* Pt$_2$SrSi in P6$_2$22, (11$\bar{2}$0) surface, thickness t = 4.1 Å: PBEsol near-Fermi-level density of states (DOS, window half-width ≈ 0.2 eV) 0.366 states/eV per atom
* U$_3$H$_2$O$_{10}$ in P$\bar{1}$, F-for-O substitution (site 5 of 5), 1 out of 20: SevenNet-l3i5 (machine-learned potential) substitution energy -0.8 eV
* Zn$_2$RuZr$_3$ in P4/mmm: r2SCAN+SOC near-Fermi-level density of states (DOS, window half-width ≈ 0.4 eV) 0.477 states/eV per atom
* HfBaP$_2$ in R$\bar{3}$m, neutral vacancy on the P sublattice, supercell of 28 atoms: r²SCAN near-Fermi-level density of states (DOS, window half-width ≈ 0.4 eV) 0.319 states/eV per atom
* Mn$_2$Ti$_7$ in C2/m, (110) surface, thickness t = 11.5 Å: r²SCAN near-Fermi-level density of states (DOS, window half-width ≈ 0.2 eV) 0.968 states/eV per atom
* CoRuSc$_4$ in I422, (100) surface, thickness t = 9.4 Å: PBEsol surface energy 1.3 J m⁻²
* Ti5Al2C2N in R-3m, neutral Al vacancy, 40-atom cell: r2SCAN+D3(BJ)-ATM near-Fermi-level density of states (DOS, window half-width ≈ 0.4 eV) 0.443 states/eV per atom
* indium(II) sulfide in Pnnm, I-for-S substitution, 1 out of 16: HSE06 (remark: doubtful: it includes the strain energy of another functional's geometry) substitution energy 1.7 eV